First-principles data

## tin molybdenum sulfide (SnMo3S8) [P-6m2, no. 187], neutral sulfur vacancy (site 3 of 4), 36-atom supercell
PBE+D3(BJ) results
mean outward NN displacement Δr around the defect: 0.025 Å
displacement d_max of the most displaced host atom: 0.118 Å

## ordered In0.375Ga0.5Al0.125P [Pm, no. 6]
HSE06+D3(BJ) results
calculated widest gap in the density of states around E_F: 1.871 eV
calculated HOMO-LUMO energy gap ΔE_HL: 1.871 eV

## sodium zinc antimonide, thin film exposing the (100) face, thickness ≈ 11 Å, Li substituted for the outermost Na
GGA-PBEsol results
electron affinity: 4.07 eV

## Ta2CS2, sheet
r2SCAN meta-GGA results
mean density of states in a window of roughly ±0.4 eV centred on E_F: 0.251 states/eV per atom

## ordered HgSe0.4Te0.6 (11-20) surface [R3m, no. 160], t_film = 4.6 Å
r2SCAN+D3(BJ) results
remark: doubtful: it includes the strain energy of another functional's geometry
surface energy per unit area: 0.21 J m⁻²

## Pb2ZrGeO6 [I4mm, no. 107], nitrogen atom occupying an oxygen lattice site (site 3 of 3), doped with 16.7% nitrogen
GGA-PBEsol results
a-axis length: 5.403 Å
c lattice constant: 9.235 Å
doped-site bond distance d_avg, averaged over the 2 nearest neighbours: 2.257 Å
per-atom volume change ΔV/V_0: 6.732 %

## ordered Zr0.25Hf0.5Ti0.25O2 [P-1, no. 2]
HSE06 hybrid DFT results
calculated energy band gap: 3.98 eV

## Ga6Se3Te2S, free-standing 2D crystal
PBE+D3(BJ) results
remark: doubtful
VBM depth below vacuum: 5.77 eV